Calculated properties

formula & space group & case & theory & remark & result \\
\hline
MnPdS₂ & R3̄m & - & LDA & - & M_orb for the most magnetic atomic species 0.011 μ_B \\
CaFe₂Si₂ & I4/mmm & under uniaxial strain of -2% in the [001] direction & r²SCAN & doubtful & M_orb for the most magnetic atomic species 0.055 μ_B; strain energy per atom 3.023 meV atom⁻¹; σ (uniaxial, tension positive) -3.107 GPa \\
CuCo3Al2 & P4/mmm & on the lattice of TiCo3Al2 & r²SCAN & doubtful & M_orb for the most magnetic atomic species 0.056 μ_B \\
fct CoPt & - & - & LDA & - & M_orb for the most magnetic atomic species 0.090 μ_B \\
Mn₃Sn & P6₃/mmc & - & r²SCAN & doubtful & M_orb for the most magnetic atomic species 0.007 μ_B \\
Ru₂Co₅Ni & I4/mmm & - & r²SCAN & doubtful & M_orb for the most magnetic atomic species 0.080 μ_B \\
MnCdAl₂ & I4/mmm & constrained to the MnGaAl₂ lattice & LDA & - & M_orb for the most magnetic atomic species 0.041 μ_B \\
FeCo₂Ni & I4̄m2 & biaxially strained by -0.8% in the (001) plane & PBEsol & - & M_orb for the most magnetic atomic species 0.049 μ_B; strain energy per atom 1.295 meV atom⁻¹ \\
MnAgCuAl & F4̄3m & biaxially strained by +2% in the (001) plane & PBEsol & - & M_orb for the most magnetic atomic species 0.003 μ_B; strain energy per atom 1.136 meV atom⁻¹; half-trace of the in-plane stress tensor (compression negative) 0.845 GPa \\
FeCoAl2 & P4/mmm & - & WC & - & M_orb for the most magnetic atomic species 0.045 μ_B \\
CoPt3 & Cmmm & - & PBEsol & - & M_orb for the most magnetic atomic species 0.068 μ_B; Poisson's ratio ν_H in the Hill approximation 0.321; longitudinal sound speed in the polycrystalline material 4.683 km s⁻¹; aggregate shear-wave velocity V_S 2.402 km s⁻¹; θ_D from elastic constants 331.6 K \\
CoCu₂ & P3̄m1 & biaxially strained by -1.5% in the (0001) plane & LDA & - & M_orb for the most magnetic atomic species 0.067 μ_B \\
FePt2Cd & P4/mmm & - & LDA & - & M_orb for the most magnetic atomic species 0.090 μ_B \\
TaRuCoGa & F-43m & -2% biaxial strain in the (111) plane & LDA & - & M_orb for the most magnetic atomic species 0.022 μ_B; strain energy per atom 14.38 meV atom⁻¹; half-trace of the in-plane stress tensor (compression negative) -8.675 GPa \\
Pt4AuNi5 & P4/mmm & - & r²SCAN & doubtful & M_orb for the most magnetic atomic species 0.046 μ_B \\
MnSiAl2 & I4/mmm & - & PBEsol & - & M_orb for the most magnetic atomic species 0.002 μ_B \\